DFT results

| compound | symmetry | theory | result |
|---|---|---|---|
| UCoGa5 | P4/mmm | r²SCAN | interband part of Im ε(ω) at a photon energy of 0.5 eV 32; interband part of Im ε(ω) at a photon energy of 0.75 eV 31; interband part of Im ε(ω) at a photon energy of 1 eV 27; interband part of Im ε(ω) at a photon energy of 1.25 eV 26; interband part of Im ε(ω) at a photon energy of 1.5 eV 27; interband part of Im ε(ω) at a photon energy of 2 eV 26 |
| Y3Ir8Cu | R3m | r²SCAN | interband part of Im ε(ω) at a photon energy of 0.5 eV 80; interband part of Im ε(ω) at a photon energy of 0.75 eV 82; interband part of Im ε(ω) at a photon energy of 1 eV 59; interband part of Im ε(ω) at a photon energy of 1.25 eV 50; interband part of Im ε(ω) at a photon energy of 1.5 eV 50; interband part of Im ε(ω) at a photon energy of 2 eV 38 |
| Y6Sb2AsTe3 | C2/m | r2SCAN+rVV10 | interband part of Im ε(ω) at a photon energy of 3 eV 7.6; interband part of Im ε(ω) at a photon energy of 5 eV 10 |
| Ba2YHfO6 | Fm-3m | r²SCAN | interband part of Im ε(ω) at a photon energy of 3 eV 0.07; interband part of Im ε(ω) at a photon energy of 5 eV 0.00 |
| Sc2NiSe | Cmcm | r²SCAN | interband part of Im ε(ω) at a photon energy of 3 eV 9.4; interband part of Im ε(ω) at a photon energy of 5 eV 7.1 |
| La3YSe4 | Cmmm | r2SCAN+rVV10 | interband part of Im ε(ω) at a photon energy of 0.5 eV 13; interband part of Im ε(ω) at a photon energy of 0.75 eV 5.0; interband part of Im ε(ω) at a photon energy of 1 eV 2.7; interband part of Im ε(ω) at a photon energy of 1.25 eV 2.2; interband part of Im ε(ω) at a photon energy of 1.5 eV 2.3; interband part of Im ε(ω) at a photon energy of 2 eV 2.5 |
| MgZr2Ru5Si2 | P4/mbm | r²SCAN | interband part of Im ε(ω) at a photon energy of 3 eV 19; interband part of Im ε(ω) at a photon energy of 5 eV 10 |
| Y6Ge3AsS2 | C2/m | r²SCAN | interband part of Im ε(ω) at a photon energy of 0.5 eV 26; interband part of Im ε(ω) at a photon energy of 0.75 eV 19; interband part of Im ε(ω) at a photon energy of 1 eV 15; interband part of Im ε(ω) at a photon energy of 1.25 eV 13; interband part of Im ε(ω) at a photon energy of 1.5 eV 11; interband part of Im ε(ω) at a photon energy of 2 eV 8.5 |
| Ca2Ru2SnSi | P4mm | r²SCAN | interband part of Im ε(ω) at a photon energy of 3 eV 12; interband part of Im ε(ω) at a photon energy of 5 eV 6.8 |
| La2NiIrZn4 | Amm2 | r²SCAN | interband part of Im ε(ω) at a photon energy of 0.5 eV 57; interband part of Im ε(ω) at a photon energy of 0.75 eV 35; interband part of Im ε(ω) at a photon energy of 1 eV 30; interband part of Im ε(ω) at a photon energy of 1.25 eV 24; interband part of Im ε(ω) at a photon energy of 1.5 eV 24; interband part of Im ε(ω) at a photon energy of 2 eV 19 |
| Sc3AuGa2 | P4/mmm | r²SCAN | interband part of Im ε(ω) at a photon energy of 3 eV 13; interband part of Im ε(ω) at a photon energy of 5 eV 8.6 |
| TiWMoMn | F-43m | r²SCAN | interband part of Im ε(ω) at a photon energy of 3 eV 26; interband part of Im ε(ω) at a photon energy of 5 eV 18 |